Calculated properties

DFT (r2SCAN) predicts that Zr3Nb2Os3 in P63/mcm has a logarithmic mean energy of the phonons that couple in r2SCAN of 13.9 meV, a London penetration depth without defects in r2SCAN of 81 nm, a coherence length without defects in r2SCAN of 75 nm, a spread of the superconducting gap over the Fermi surface in r2SCAN of 60 % and a product of λ and the phonons' mean square energy in r2SCAN of 169 meV².